According to PW91, a Zn_Cu center in BaCuP (barium copper phosphide) (P6_3/mmc) (25% Zn) has a density of states within about 0.4 eV of the Fermi level of 0.335 states/eV per atom.
At the GGA-PBEsol level, a S_Se center in Ni2TlSe2 (nickel thallium selenide) (I4/mmm) (1 in 10) shows a density of states within about 0.4 eV of the Fermi level of 0.929 states/eV per atom.
At the GGA-PBE level, Cl substituting for Se in a sheet of TaSe2 (7.14% Cl) shows a density of states within about 0.4 eV of the Fermi level of 0.597 states/eV per atom.
At the PBE+D3 level, Te3Se (Im-3m) shows a density of states within about 0.4 eV of the Fermi level of 0.563 states/eV per atom.
According to GGA-PBEsol, Hf substituting for Ti (6-fold site) in Ti3Nb3Al2C4 (P-3m1) (16.7% Hf) has a density of states within about 0.4 eV of the Fermi level of 0.318 states/eV per atom.
According to GGA-PBE, RhPt2 intermetallic (P-3m1) (under +1.5% of biaxial strain in the (0001) plane ({111} on the underlying cubic axes)) (remark: doubtful: the average over energy may be far from the value at the Fermi level itself, and can even change the other way) has a density of states within about 0.4 eV of the Fermi level of 1.659 states/eV per atom.
According to GGA-PBEsol, TiTaVC3 (I4mm) has a density of states within about 0.4 eV of the Fermi level of 0.427 states/eV per atom.
At the WC level, a neutral Va_Si center (site 1 of 6) in ZrTi3Si8 (zirconium titanium silicide) (Cm) (24-atom cell) shows a density of states within about 0.4 eV of the Fermi level of 0.337 states/eV per atom.
According to DFT-LDA, In substituting for Si in FeB-type LaSi (Pnma) (6.25% In) has a density of states within about 0.4 eV of the Fermi level of 0.821 states/eV per atom.
At the DFT-LDA level, a Ga_Ge center in Ti2SiGe (Pmmm) (under -1.2% of biaxial strain in the (100) plane (on the ordered crystal's own axes), 1 in 8) shows a density of states within about 0.4 eV of the Fermi level of 0.668 states/eV per atom.
At the GGA-PBEsol level, TaNbC2 (C2/m) shows a density of states within about 0.4 eV of the Fermi level of 0.319 states/eV per atom.
According to r²SCAN, FeCoB2 (iron cobalt boride) (Pmn2_1) has a density of states within about 0.4 eV of the Fermi level of 0.467 states/eV per atom, a spin polarisation near the Fermi level of -41.19 % and a largest spin moment on one atom of 1.671 μB.
At the r²SCAN level, Hf5CPN3 (Cm) shows a density of states within about 0.4 eV of the Fermi level of 0.288 states/eV per atom and an energy of mixing from Hf5CN4 and Hf5CP4 in the I4/m structure of 179.0 meV/atom.
According to DFT-LDA, AlNbCo6 (P4/mmm) has a density of states within about 0.4 eV of the Fermi level of 1.338 states/eV per atom, a spin polarisation near the Fermi level of -13.43 % and a largest spin moment on one atom of 0.593 μB.
At the vdW-DF2 level, a Sb_Hf center (site 2 of 4) in Hf6CN5 (P2/m) (8.33% Sb) shows a density of states within about 0.4 eV of the Fermi level of 0.268 states/eV per atom.
At the r²SCAN level, a neutral Ga-on-Rh antisite (next to 3 Ga and 6 Th) in ThRhGa (P31m) (27-atom cell) shows a density of states within about 0.4 eV of the Fermi level of 0.589 states/eV per atom.
At the GGA-PBE level, a Cu_Li center in fully lithiated graphite (LiC6) (under -3% of biaxial strain in the (0001) plane, 1 in 6) shows a density of states within about 0.4 eV of the Fermi level of 0.161 states/eV per atom.
At the DFT-LDA level, ThRh2Si2 (thorium rhodium silicide) (I4/mmm) shows a density of states within about 0.4 eV of the Fermi level of 0.549 states/eV per atom.
At the r²SCAN level, Ti4MoN5 (C2/m) shows a density of states within about 0.4 eV of the Fermi level of 0.384 states/eV per atom.
According to GGA-PBE, Pd7PtGe4Si4 (Pm) has a density of states within about 0.4 eV of the Fermi level of 0.272 states/eV per atom.
At the revTPSS level, B2 NiGa shows a density of states within about 0.4 eV of the Fermi level of 0.440 states/eV per atom.
According to GGA-PBEsol, an Al_Ge center (site 2 of 3) in Ti4Ge3Si5 (C2) (1 in 9) has a density of states within about 0.4 eV of the Fermi level of 0.387 states/eV per atom.
At the DFT-LDA level, YSc3B8 (yttrium scandium boride) (P6/mmm) shows a density of states within about 0.4 eV of the Fermi level of 0.319 states/eV per atom.
According to GGA-PBEsol, Al substituting for Cd in hcp Cd (P63/mmc) (1 in 36) has a density of states within about 0.4 eV of the Fermi level of 0.239 states/eV per atom.